| Compound | Symmetry | System | Theory | Theoretical band gap [eV] | experiment |
|---|---|---|---|---|---|
| Mo2Re | Fmmm, orthorhombic | (100) slab, 6.2 Å thick film | LDA | 0.00 | bulk Mo2Re (phase not stated): band gap = 0 eV (a metal, no gap) |
| CaMg3F8 | Pm-3m, cubic | - | PBEsol | 6.24 | - |